We ran PBEsol+DMFT at 600 K with a fixed double counting on β1-NiZn and found that its magnetic ions' share of the states at the poorer edge of the gap by DMFT, taken as 0 if there is no gap or a wide band sets it is 0.00 %.
We ran PBEsol+DMFT at 600 K with a fixed double counting on B20-type manganese monogermanide and found that its magnetic ions' share of the states at the poorer edge of the gap by DMFT, taken as 0 if there is no gap or a wide band sets it is 0.00 % and its mean lasting moment of the Mn atoms by DMFT is 2.17 μB.
We ran r2SCAN+DMFT at 600 K with a fixed double counting on tetragonal Al8 Ca1 Fe4 (I4/mmm) and found that its magnetic ions' share of the states at the poorer edge of the gap by DMFT, taken as 0 if there is no gap or a wide band sets it is 0.00 %.
When trigonal Hf3 Mn8 V1 (P3m1) is calculated with PBEsol+DMFT at 600 K with a fixed double counting, the magnetic ions' share of the states at the poorer edge of the gap by DMFT, taken as 0 if there is no gap or a wide band sets it is 0.00 % and the mean lasting moment of the Mn atoms by DMFT is 1.46 μB.
When orthorhombic MnNiGe (Pnma) is calculated with PBEsol+DMFT at 600 K with a fixed double counting, the magnetic ions' share of the states at the poorer edge of the gap by DMFT, taken as 0 if there is no gap or a wide band sets it is 0.00 %.
We ran r2SCAN+DMFT at 600 K with a fixed double counting on tetragonal B2 Fe2 Pr1 (I4/mmm) (remark: 4f levels left out) and found that its magnetic ions' share of the states at the poorer edge of the gap by DMFT, taken as 0 if there is no gap or a wide band sets it is 0.00 %.
We ran PBEsol+DMFT at 600 K with a fixed double counting on tetragonal Al1 Fe6 Ge1 (P4/mmm) and found that its magnetic ions' share of the states at the poorer edge of the gap by DMFT, taken as 0 if there is no gap or a wide band sets it is 0.00 % and its mean lasting moment of the Fe atoms by DMFT is 1.68 μB.
We ran r2SCAN+DMFT at 600 K with a fixed double counting on tetragonal Fe8 Ga1 (I4/mmm) and found that its magnetic ions' share of the states at the poorer edge of the gap by DMFT, taken as 0 if there is no gap or a wide band sets it is 0.00 %.